monoclinic Hf0.5Zr0.5O2, space group P21/c, anion-doped with nitrogen (3.12% of anion sites) and containing 1.56% compensating oxygen vacancies, +2% biaxial strain relative to the polar phase's (111) plane, lowest-energy orientation for this phase, one Hf16Zr16O61N2 SQS cell
functional: DFT (r2SCAN)
remark: not checked against measurements
shortest edge of the pseudocubic cell: 4.977 Å
middle edge of the pseudocubic cell: 5.143 Å
longest edge of the pseudocubic cell: 5.332 Å

vacancy-compensated Be-doped Pca2₁ Hf0.5Zr0.5O2, Be on 3.12% of cation sites and vacancies on 1.56% of O sites, -2% biaxial strain relative to the polar phase's (001) plane, lowest-energy orientation for this phase, one Zr16Hf15BeO63 SQS cell
functional: DFT (r2SCAN)
remark: not checked against measurements
shortest edge of the pseudocubic cell: 4.948 Å
middle edge of the pseudocubic cell: 5.156 Å
longest edge of the pseudocubic cell: 5.285 Å